Computed values

Q: What does r²SCAN+rVV10 give for a free-standing (100) slab of monoclinic (P21/c) ZrO2 with 6 cation layers (1 NH3 adsorbed on each surface per 28 Å² cell) (remark: not checked against measurements)?
A: The surface stress along the cell's 5.23 Å edge (positive if tensile) is 0.84 N/m, the surface stress perpendicular to the cell's 5.23 Å edge (positive if tensile) is -1.37 N/m and the magnitude of the shear surface stress along the cell's 5.23 Å edge is 0.19 N/m.

Q: What does transition-state theory on ωB97M-V//r²SCAN+rVV10 give for the reaction O-H* + Hf(OiPr)4 → O-Hf(OiPr)3* + iPrOH (Hf(OiPr)4 = tetraisopropoxohafnium) at a full inhibitor layer of acetic acid (bound by AcOH + OH* → C2H3O2* + H2O; 3.4 per nm²), less one molecule per cell, on amorphous SiO2 with 4.1 OH per nm² (1.45 nm² cell, gas at 10 Pa) (remark: not checked against measurements; an unconfirmed saddle; one patch of a glass that a learned potential made; the separated products may be too high; the slab has a lower form; with estimated vibrations)?
A: The log10 of the net rate per site in s⁻¹, ignoring competing reactions (150 °C) is 3.2, the log10 of the net rate per site in s⁻¹, ignoring competing reactions (250 °C) is 4.0 and the log10 of the net rate per site in s⁻¹, ignoring competing reactions (350 °C) is 3.7.

Q: What does HSE give for a Cu-for-Si substitution in 4H-SiC (space group #186) (4H polytype, charge +1, spin 1, on the hexagonal site of Si, about C1 symmetry, nucleus: Si with 4 C at 1.87 to 1.89 Å, 1.87 Å from the atom with the most spin) (remark: the isotropic part lacks core polarization)?
A: The isotropic ²⁹Si hyperfine coupling a is 9.22 MHz and the axial ²⁹Si hyperfine coupling b (A∥ = a + 2b) is -0.36 MHz.

Task: estimate the r²SCAN+rVV10 result for InMe3 adsorbed on bare α-Al2O3(0001) (undissociated, 0.73 molecules/nm²) (remark: not checked against measurements; at best metastable, as a reacted form is lower in r2SCAN+rVV10).
Answer: adsorption energy (negative if bound) -1.12 eV